We ran r2SCAN meta-GGA on a pair made of an As-on-Si substitution and a Cl-on-C substitution in 4H-silicon carbide (4H, q = +2, Si site with 4 C at 1.89–1.90 Å and C site with 4 Si at 1.89 Å) (remark: such values missed their lab check) and found that its initial-state C 1s binding-energy shift from the perfect crystal (one atom 4.1 Å from the defect's centre, the lower in value of 2 sorts there) is 0.41 eV, its initial-state C 1s binding-energy shift from the perfect crystal (mean over 2 atoms 4.1 Å from the defect's centre, the higher in value of 2 sorts there) is 0.56 eV and its initial-state C 1s binding-energy shift from the perfect crystal (one atom 4.3 Å from the defect's centre) is 0.94 eV.